Calculated properties

- Li7H5O (space group Cmcm): DFT (r2SCAN) hole effective mass along the a axis 0.61 m0
- KFeSe2 (space group C2/c): r2SCAN+rVV10 hole eff. mass (13° from c) 0.65 m0, m_h* along b 1.1 m0, hole effective mass at 13° from the a* axis 5.0 m0
- Fr2OsBrClF4 (space group Fmm2): DFT (r2SCAN) m_h* along c 9.3 m0, m_h* along b 13 m0, hole effective mass along the a axis 19 m0
- FeCr2TiO6 (space group P1): r2SCAN+U effective hole mass at 17 degrees from the direction perpendicular to the a–c plane 13 m0, hole effective mass at 10° from the a* axis 22 m0
- NaScPuBr6 (space group P-31c): r2SCAN+rVV10 ab-plane hole mass 10 m0
- GdZnPO (space group R-3m): DFT (r2SCAN) ab-plane hole mass 0.38 m0, m_h* along c 5.3 m0
- CsPuNbO6 (space group Imma): DFT (r2SCAN) m_h* along b 2.2 m0, hole effective mass along the a axis 8.4 m0
- MnIn2Cl2F2 (space group C2/m): r2SCAN+U+rVV10 m_h* (14° from a) 0.77 m0, m_h* along b 1.0 m0, hole effective mass at 14° from the normal to the ab plane 3.8 m0